Within r2SCAN, RbKHfO4 in C2/c is found to have a formation energy from the elements of -2.33 eV atom⁻¹.
TaIrSr2O6 in P21/c was studied in r2SCAN, where its formation energy from the elements equals -2.68 eV atom⁻¹.
Within r2SCAN, HfInS2 in R3m is found to have a formation energy from the elements of -1.28 eV atom⁻¹.
Fe4Mn3LaO12 in Im-3 was studied in r2SCAN+U, where its formation energy from the elements equals -2.11 eV atom⁻¹.